DFT results

Compound & Symmetry & System & Method & Remark & Result \\
\hline
Ti5MnRh4 & P4/mmm & - & GGA-PBEsol & - & formation energy -0.70 eV per atom \\
CrPd$_{12}$Zn$_3$ & P4/mmm & - & GGA-PBEsol & - & elastic constant C13 164.4 GPa; elastic constant C33 224.8 GPa; elastic constant C44 80.66 GPa; largest spin moment on one atom 2.540 μB; Poisson's ratio (Hill average) 0.365; longitudinal speed of sound in a polycrystal 4.810 km/s \\
Ba$_2$TiSnO$_6$ & P4/mmm & - & GGA-PBEsol & - & calculated smallest direct gap 2.088 eV \\
C$_{24}$H$_{12}$Cl$_4$N$_4$O$_2$S$_8$ & P-1 & P = 1.5 GPa & r2SCAN+D3(BJ) & - & longest distance from S to its first shell of neighbours 1.742 Å; change in volume -7.480 % \\
Ag$_2$GeSSe$_2$ & Cmc2$_1$ & +2.4% equibiaxial strain in (001), other strain components zero & LDA & doubtful: the gap is so narrow that the bands may be crossed or inverted & calculated band gap 0.05 eV \\
Ti$_4$Si$_3$Ge & P2/m & [100] axis strained uniaxially by +4.5% & GGA-PBEsol & - & volume 14.9 Å³ per atom \\
W$_2$AuAl & I4/mmm & - & GW (G₀W₀@PBE) & - & density of states within about 0.2 eV of the Fermi level 0.592 states/eV per atom; mean Fermi velocity 4.485 10⁵ m/s \\
Pb$_2$CrWO$_6$ & Fm-3m & [110] axis strained uniaxially by +0.8% & HSE & - & calculated band gap 0.00 eV \\